First-principles data

Mo₂C in Pbcn, interstitial oxygen atom, alternative low-energy configuration, O coordinated to 6 Mo and 2 C, 2.04 Å from the closest Mo site of the defect-free lattice; r²SCAN; nearest O–Mo separation 2.09 Å; nearest O–C separation 2.49 Å